Computed values

compound  system  functional  remark  result
bare Cu(111)  reaction RuO4 → RuO3* + O* at a full inhibitor layer of CF3COOH (bound by CF3COOH → C2O2F3* + ½ H2; 6.1 per nm²), less one molecule per cell,, 1.48 nm² cell, gas at 10 Pa  transition-state theory on r2SCAN+rVV10  not checked against measurements; the inhibitors move aside, over an unknown barrier; with estimated vibrations  activation energy of the reaction from the adsorbed state, from the local Arrhenius slope at 250 °C 1.04 eV; log10 of the first-order pre-exponential factor for reaction of the adsorbed species in s⁻¹ at 250 °C 13.2; log10 of the first-order rate constant for reaction of the adsorbed species, in s⁻¹, at 250 °C 3.2; log10(k$_{rev}$/s⁻¹) at 250 °C 9.0; log₁₀ of the forward reaction rate per surface site (s⁻¹) at 250 °C, back reaction ignored 3.1
a-HfO$_2$ with a surface OH coverage of 6.7 per nm²  reaction benzaldehyde → benzaldehyde* (bound by its C and its O), 1.19 nm² cell, gas at 10 Pa  transition-state theory on rev-vdW-DF2//r2SCAN+rVV10  this method missed its lab check on sticking probabilities; one patch of a glass that a learned potential made  activation energy of the reaction from the adsorbed state, from the local Arrhenius slope at 250 °C 0.53 eV; log10 of the first-order rate constant for reaction of the adsorbed species, in s⁻¹, at 250 °C 7.2; log10(k$_{rev}$/s⁻¹) at 250 °C 12.9; log₁₀ of the forward reaction rate per surface site (s⁻¹) at 250 °C, back reaction ignored 3.3
methylated amorphous SiO2 (a model of SiOCH), with 2.8 Si-CH3 and 1.4 OH per nm²  reaction OH* + tBuCOOH → O2CtBu* + H2O (tBuCOOH = pivalic acid), 1.45 nm² cell, gas at 10 Pa  transition-state theory on rev-vdW-DF2//r2SCAN+rVV10  this method missed its lab check on sticking probabilities; one patch of a glass that a learned potential made; the slab may have a lower form  activation energy of the reaction from the adsorbed state, from the local Arrhenius slope at 250 °C 1.01 eV; log10 of the first-order rate constant for reaction of the adsorbed species, in s⁻¹, at 250 °C 2.3; log10(k$_{rev}$/s⁻¹) at 250 °C 7.6; log10 of the reaction probability per impingement at T = 250 °C -8.4
amorphous TiO2 with 4.1 OH per nm², carrying the product of O-H* + MoF6 → O-MoF5* + HF (with that O pulled off the surface in the product's settled form)  reaction MoOF5* + H2 → MoHOF4* + HF, 1.46 nm² cell, gas at 10 Pa  transition-state theory on HSE06-D3(BJ)//r2SCAN+rVV10  not checked against measurements; one patch of a glass that a learned potential made; the adsorbed and transition states count from slightly different forms of the surface; the precursor's own reaction is doubtful; the reference surface relaxed to a lower form; the surface rearranged as it relaxed  activation energy of the reaction from the adsorbed state, from the local Arrhenius slope at 250 °C 1.56 eV; log10 of the first-order rate constant for reaction of the adsorbed species, in s⁻¹, at 250 °C -5.8
amorphous Si$_3$N$_4$ with surface densities of 4.3 NH$_2$ and 4.3 NH per nm²  reaction [C4H11O3Si]* + Mo(CO)6 → [C4H11O3Si]Mo(CO)5* + CO at a full inhibitor layer of butyltrihydroxysilane (bound by Si(nBu)(OH)3 + NH2* → SiC4H11O3* + NH3; 3.4 per nm²), less one molecule per cell,, 1.16 nm² cell, gas at 10 Pa  transition-state theory on rev-vdW-DF2//r2SCAN+rVV10  not checked against measurements; an unconfirmed saddle; its edge-sharing tetrahedra may be unusually reactive; one patch of a glass that a learned potential made; the reference layer relaxed to a lower form; the slab has a lower form; with estimated vibrations  activation energy of the reaction from the adsorbed state, from the local Arrhenius slope at 250 °C 1.44 eV; log10 of the first-order rate constant for reaction of the adsorbed species, in s⁻¹, at 250 °C -2.3; log10(k$_{rev}$/s⁻¹) at 250 °C 6.9; log10 of the reaction probability per impingement at T = 250 °C -12.7
bare (0001) face of ruthenium  reaction Ta(NtBu)(NMe2)3 → C10H26N4Ta* + H* (by C-H scission; Ta(NtBu)(NMe2)3 = (tert-butylimido)tris(dimethylamido)tantalum) at a full inhibitor layer of (dimethylamino)trimethylsilane (bound by SiMe3(NMe2) → SiC5H14N* + ½ H2; 1.9 per nm²), 1.57 nm² cell, gas at 10 Pa  transition-state theory on r2SCAN+rVV10  not checked against measurements; an unconfirmed saddle; the inhibitors move aside, over an unknown barrier; with estimated vibrations  activation energy of the reaction from the adsorbed state, from the local Arrhenius slope at 250 °C 0.73 eV; log10 of the first-order pre-exponential factor for reaction of the adsorbed species in s⁻¹ at 250 °C 8.8; log10 of the first-order rate constant for reaction of the adsorbed species, in s⁻¹, at 250 °C 1.8; log10(k$_{rev}$/s⁻¹) at 250 °C 6.6; log10 of the reaction probability per impingement at T = 250 °C -15.9
a-Al$_2$O$_3$ with a surface OH coverage of 7.2 per nm²  reaction O-H* + InMe3 → O-InMe2* + CH4 (InMe3 = trimethylindium), 1.11 nm² cell, gas at 10 Pa  transition-state theory on HSE06-D3(BJ)//r2SCAN+rVV10  r2SCAN+rVV10 missed its lab check on sticking probabilities; includes a surface proton's move; one patch of a glass that a learned potential made; the slab has a lower form; with estimated vibrations  activation energy of the reaction from the adsorbed state, from the local Arrhenius slope at 250 °C 0.42 eV; log10 of the first-order rate constant for reaction of the adsorbed species, in s⁻¹, at 250 °C 9.0
bare W(110)  reaction MoCl5 → MoCl4* + Cl* at a full inhibitor layer of iodoethane (bound by EtI → C2H4* + I* + ½ H2; 2.7 per nm²), less one molecule per cell,, 1.48 nm² cell, gas at 10 Pa  transition-state theory on optB88-vdW//r2SCAN+rVV10  not checked against measurements; an unconfirmed saddle; the inhibitors move aside, over an unknown barrier; the reference layer relaxed to a lower form; with estimated vibrations  activation energy of the reaction from the adsorbed state, from the local Arrhenius slope at 400 °C 0.33 eV; log10 of the first-order rate constant for reaction of the adsorbed species, in s⁻¹, at 400 °C 10.8; log₁₀ of the forward reaction rate per surface site (s⁻¹) at 400 °C, back reaction ignored 4.1